DFT results

PBEsol gives a neutral Sb-on-P antisite defect (Sb_P) in Al4PAsSb2 [P1] (32-atom host supercell) an average outward displacement of the defect's nearest neighbors of 0.218 Å and a greatest distance moved by any host atom of 0.236 Å. r²SCAN predicts that the In3GaAlSb5 (11-20) surface [R3m] (4.5 Å thick film) has an E_surf of 0.4 J m-2.